At the detailed balance with unit sticking on optB88-vdW//rev-vdW-DF2 level, PF₃ adsorbed on the Al/Ni-terminated NiAl(110) surface (remark: the same calculation in rev-vdW-DF2 missed its lab check on binding energies) shows a log10 of the desorption rate constant in s⁻¹ at 200 °C of 6.6, a log10 of the desorption rate constant in s⁻¹ at 300 °C of 8.3 and a log10 of the desorption rate constant in s⁻¹ at 400 °C of 9.4.

According to detailed balance with unit sticking on optB88-vdW//rev-vdW-DF2, Mo(110) with adsorbed H₂ (remark: the same calculation in rev-vdW-DF2 missed its lab check on binding energies) has a log10 of the desorption rate constant in s⁻¹ at 200 °C of 11.0, a log10 of the desorption rate constant in s⁻¹ at 300 °C of 11.6 and a log10 of the desorption rate constant in s⁻¹ at 400 °C of 11.9.

According to detailed balance with unit sticking on rev-vdW-DF2, Al(C₂H₅)₂Cl(ads) on Al₃Ta(110) with Al termination (remark: this method missed its lab check on binding energies; some starts fell apart, so it may be short-lived) has a log10 of the desorption rate constant in s⁻¹ at 200 °C of 0.9, a log10 of the desorption rate constant in s⁻¹ at 300 °C of 3.9 and a log10 of the desorption rate constant in s⁻¹ at 400 °C of 6.0.

At the detailed balance with unit sticking on optB88-vdW//rev-vdW-DF2 level, NO adsorbed on the Co/Si-terminated CoSi(100) surface (remark: the same calculation in rev-vdW-DF2 missed its lab check on binding energies) shows a log10 of the desorption rate constant in s⁻¹ at 200 °C of -9.5, a log10 of the desorption rate constant in s⁻¹ at 300 °C of -5.1 and a log10 of the desorption rate constant in s⁻¹ at 400 °C of -2.0.

At the detailed balance with unit sticking on optB88-vdW//rev-vdW-DF2 level, SiHCl3 adsorbed on Si-terminated tetragonal MoSi2(112) (remark: the same calculation in rev-vdW-DF2 missed its lab check on binding energies) shows a log10 of the desorption rate constant in s⁻¹ at 200 °C of 11.2, a log10 of the desorption rate constant in s⁻¹ at 300 °C of 11.9 and a log10 of the desorption rate constant in s⁻¹ at 400 °C of 12.4.

At the detailed balance with unit sticking on optB88-vdW//rev-vdW-DF2 level, CH₂NH adsorbed on RhSi(011) (MnP type, b < a < c setting) with Si termination (remark: the same calculation in rev-vdW-DF2 missed its lab check on binding energies) shows a log10 of the desorption rate constant in s⁻¹ at 200 °C of 3.0, a log10 of the desorption rate constant in s⁻¹ at 300 °C of 5.6 and a log10 of the desorption rate constant in s⁻¹ at 400 °C of 7.4.

According to detailed balance with unit sticking on RPBE//rev-vdW-DF2, Ru(chd)(CO)3 adsorbed on Ru(0001) (chd: 1,3-cyclohexadiene) (remark: the same calculation in rev-vdW-DF2 missed its lab check on binding energies) has a log10 of the desorption rate constant in s⁻¹ at 200 °C of 8.0, a log10 of the desorption rate constant in s⁻¹ at 300 °C of 10.2 and a log10 of the desorption rate constant in s⁻¹ at 400 °C of 11.7.

According to detailed balance with unit sticking on optB88-vdW//rev-vdW-DF2, NH₃ adsorbed on the TiSi₂ (131) facet terminated by silicon and titanium (C54 structure, a axis shortest, c axis longest) (remark: the same calculation in rev-vdW-DF2 missed its lab check on binding energies) has a log10 of the desorption rate constant in s⁻¹ at 200 °C of 0.3, a log10 of the desorption rate constant in s⁻¹ at 300 °C of 2.8 and a log10 of the desorption rate constant in s⁻¹ at 400 °C of 4.5.